DFT-LDA predicts that a (110)-oriented slab of CoFe (~8 Å thick) has an average DOS within approximately ±0.2 eV of the Fermi level of 0.831 states/eV per atom, a spin polarization ratio near the Fermi energy of -62.11 % and a maximum local spin moment of 2.763 Bohr magnetons.

GGA-PBEsol gives an InBi(100) slab [P4/nmm] (12.2 Å slab) (remark: doubtful) an average DOS within approximately ±0.2 eV of the Fermi level of 0.486 states/eV per atom.

GGA-PBEsol predicts that a (10-10) film of Hf (about 11 Å thick, with W for the outermost Hf) has an average DOS within approximately ±0.2 eV of the Fermi level of 1.385 states/eV per atom.

r2SCAN+D3(BJ) predicts that a HfZrCN(100) slab [Pmn2_1] (4.8 Å slab) has an average DOS within approximately ±0.2 eV of the Fermi level of 0.550 states/eV per atom.

GGA-PBE gives a PdAu(11-20) slab [R-3m] (5.6 Å slab) (remark: doubtful) an average DOS within approximately ±0.2 eV of the Fermi level of 0.958 states/eV per atom.

GGA-PBEsol predicts that a (111)-oriented slab of ordered Mg0.75Cd0.25 (≈8 Å thick, Cd → Ag substitution at the outermost Cd sites) (remark: doubtful) has an average DOS within approximately ±0.2 eV of the Fermi level of 0.569 states/eV per atom.

GGA-PBE predicts that D019 MgCd3 [P63/mmc] has an average DOS within approximately ±0.2 eV of the Fermi level of 0.277 states/eV per atom.

r2SCAN meta-GGA gives an In2NSb(11-20) slab [R3m] (5.8 Å slab) an average DOS within approximately ±0.2 eV of the Fermi level of 0.171 states/eV per atom.

GGA-PBEsol predicts that a NbWC2(110) slab [P4/mmm] (6.6 Å slab) has an average DOS within approximately ±0.2 eV of the Fermi level of 0.575 states/eV per atom.

GGA-PBEsol predicts that a β-Sn(110) slab [I4_1/amd] (4.1 Å slab) (remark: doubtful) has an average DOS within approximately ±0.2 eV of the Fermi level of 0.548 states/eV per atom.

GGA-PBEsol predicts that a (111)-oriented slab of MgAg3 (≈9 Å thick, Ag → Cd substitution at the outermost Ag sites) (remark: doubtful) has an average DOS within approximately ±0.2 eV of the Fermi level of 0.395 states/eV per atom.

PBE+D3(BJ) predicts that TaSn2S5Se [Cm] has an average DOS within approximately ±0.2 eV of the Fermi level of 0.215 states/eV per atom, a G_Hill of 20.31 GPa and a polycrystalline Young's modulus (Hill) of 51.09 GPa.

DFT-LDA predicts that the (010) surface of CoNi3Si2 [P21/m] (3.7 Å film) has an average DOS within approximately ±0.2 eV of the Fermi level of 1.082 states/eV per atom.

LDA (VWN) gives an AuZr2(001) slab [I4/mmm] (11.4 Å slab) an average DOS within approximately ±0.2 eV of the Fermi level of 1.325 states/eV per atom.

GGA-PBE predicts that WGeSi [Fmm2] has an average DOS within approximately ±0.2 eV of the Fermi level of 0.173 states/eV per atom.

DFT-LDA predicts that a Fe2CoNi(110) slab [P4/mmm] (6.1 Å slab) has an average DOS within approximately ±0.2 eV of the Fermi level of 1.052 states/eV per atom, a spin polarization ratio near the Fermi energy of -68.63 % and a maximum local spin moment of 2.783 Bohr magnetons.

GGA-PBE gives a (010) film of WMo (about 9 Å thick ({110} on the underlying cubic axes), with Ru for the outermost Mo) an average DOS within approximately ±0.2 eV of the Fermi level of 1.148 states/eV per atom.

RPBE gives a (001)-oriented slab of Pt2Ni3Cu (t_film ≈ 12 Å, surface ∥ parent {101}_tet, Pd replacing the outermost Ni) (remark: doubtful) an average DOS within approximately ±0.2 eV of the Fermi level of 1.470 states/eV per atom.

r2SCAN meta-GGA predicts that the (010) surface of CoNiSi2 [Pmc21] (11.5 Å film) has an average DOS within approximately ±0.2 eV of the Fermi level of 0.427 states/eV per atom.

r2SCAN meta-GGA gives a (001) film of Hg (about 8 Å thick, with Li for the outermost Hg) an average DOS within approximately ±0.2 eV of the Fermi level of 0.483 states/eV per atom.

GGA-PBEsol gives the (001) surface of MnP-type PtGe [Pnma] (9.1 Å film) an average DOS within approximately ±0.2 eV of the Fermi level of 0.440 states/eV per atom.

AM05 gives rhombohedral Bi (remark: doubtful: the k-mesh, or the interpolation on it, may be too coarse) an average DOS within approximately ±0.2 eV of the Fermi level of 0.047 states/eV per atom.

GGA-PBEsol gives a (10-10) slab of melonite (NiTe2) (16.6 Å slab) an average DOS within approximately ±0.2 eV of the Fermi level of 0.541 states/eV per atom.

r2SCAN+D3(BJ) predicts that a Ba2N(10-11) slab [R-3m] (16.8 Å slab) has an average DOS within approximately ±0.2 eV of the Fermi level of 0.494 states/eV per atom.

GGA-PBEsol predicts that the (100) surface of AuCu [Pmmn] (7.0 Å film) has an average DOS within approximately ±0.2 eV of the Fermi level of 0.287 states/eV per atom.

GGA-PBEsol gives a (10-10) film of PdTe2 (about 11 Å thick, with Se for the outermost Te) an average DOS within approximately ±0.2 eV of the Fermi level of 0.524 states/eV per atom.

GGA-PBE gives hexagonal TaSi2 an average DOS within approximately ±0.2 eV of the Fermi level of 0.342 states/eV per atom.

r2SCAN meta-GGA gives a pyrite-type PdSe2(010) slab (9.4 Å slab) an average DOS within approximately ±0.2 eV of the Fermi level of 0.394 states/eV per atom.

GGA-PBE predicts that TiIrO4 [Cmmm] has an average DOS within approximately ±0.2 eV of the Fermi level of 0.366 states/eV per atom.

GGA-PBEsol gives VWCN [R3m] an average DOS within approximately ±0.2 eV of the Fermi level of 0.447 states/eV per atom and an average vF of 4.518 10⁵ m/s.

DFT-LDA predicts that a Ni3Al4(001) slab [C2/m] (18.6 Å slab) has an average DOS within approximately ±0.2 eV of the Fermi level of 0.389 states/eV per atom.

GGA-PBE gives a rock-salt InSe(110) slab [Fm-3m] (6.3 Å slab) (remark: doubtful) an average DOS within approximately ±0.2 eV of the Fermi level of 0.379 states/eV per atom.